Si(111), with one H on each top Si atom, etch step H2O2(g) → H2O (near the surface, with no covalent bond to it) + O (on a further Si), with the surface's Si-Si parted, and Si-H formed (the first reaction of H2O2 near the Si-Si back bond of (*Si)3Si(OH)), 1.15 nm² cell / RPBE//r2SCAN+rVV10 (remark: r2SCAN+rVV10 missed its lab check on barriers; another bond may react more easily) / activation energy E_a with respect to the adsorbed reactant state 0.76 eV / E_TS (relative to separated reactants) 0.71 eV / backward barrier 3.37 eV